Simulation summary

r2SCAN gives AgZn3Al2 (Pmc21) a L* of 93, a CIE 1976 a* coordinate of 0.00, a color parameter b* of 0.00 and a colour coordinate C* (CIELAB) of 1.
r2SCAN predicts that Sc2AuGe (P21/m, #11) has an interband ε2 at 0.5 eV of 33, an interband ε2 at 0.75 eV of 17, an interband ε2 at 1 eV of 17, an interband ε2 at 1.25 eV of 17, an interband ε2 at 1.5 eV of 23 and an interband ε2 at 2 eV of 18.
r2SCAN+rVV10 gives CsFeUSe3 (Cmcm, #63) a spin polarisation of the current of -100 %.
r2SCAN gives CuAu-ordered CuInS2 (P-4m2) a bulk elastic modulus of 74 GPa. As measured, CuInS2 (chalcopyrite, I-42d) has a bulk modulus of 71.1 GPa.
r2SCAN+U predicts that Fr2NaPuI6 (Fm-3m, #225) has a formation energy per atom of -1.62 eV/atom.
r2SCAN predicts that YRhZn11 (C2/m, #12) has a distance between the nearest rhodium and zinc atoms of 2.54 angstrom, a distance between nearest zinc atoms of 2.54 angstrom and a distance between the nearest yttrium and zinc atoms of 3.11 angstrom.
r2SCAN+rVV10 predicts that Cs5TcO4F2 (Amm2, #38) has a mean atomic volume of 25.3 Å³ per atom.
r2SCAN gives EuPtGe3 (I4mm, #107) a formation energy per atom of -0.69 eV/atom.
r2SCAN+rVV10 gives C9H6INO (P21/c, #14) an average C Bader charge of 0.06 e, an average H Bader charge of 0.08 e, an average O Bader charge of -0.62 e, an average N Bader charge of -0.66 e and an average I Bader charge of 0.24 e.
r2SCAN+rVV10 gives BiScS2 (C2/c, #15) a C44 of 28.7 GPa, a C55 of 9.2 GPa, a C66 of 6.1 GPa, a C15 of 19.2 GPa, a C25 of -2.5 GPa and a C35 of -5.0 GPa.
r2SCAN gives SrLaCuGe3 (Fmmm, #69) an average interband ε₂ between 800 and 2500 nm of 16.
r2SCAN gives TiFe6Si6 (P6/mmm) a fractional change in magnetic moment per fractional change in volume of 1.20 and a bulk modulus of elasticity of 168 GPa.
r2SCAN predicts that ZrTiNi2Sn2 (Pm, #6) has a hole effective mass along the b axis of 1.1 m0, a m*h (10° off [10−1]) of 1.1 m0 and a m*h (14° off [101]) of 1.2 m0.
r2SCAN+U+rVV10 predicts that Cs2CrCl6 (P63mc) has a net spin moment of 0.22 Bohr magnetons per atom.
r2SCAN+rVV10 predicts that K3In2Sb3 (Cmcm, #63) has an In-site Vzz of 2.85 ×10²¹ V/m², an In quadrupolar asymmetry parameter ηQ of 0.22, an unsigned quadrupole coupling constant (QCC) of In of 53.3 MHz and a frequency of the uppermost In NQR line of 8.84 MHz.
r2SCAN predicts that Tl2Zn3RhF12 (C2/m) has a saturation magnetic polarisation Js of 0.040 T.